DFT results

Q: What does LDA give for tetragonal Hg2MgZnSe4 (I-4) (remark: doubtful: it includes the strain energy of another functional's geometry)?
A: The E_mix (ref. HgZnSe2 and HgMgSe2, both I-42d) is 2.485 meV/atom.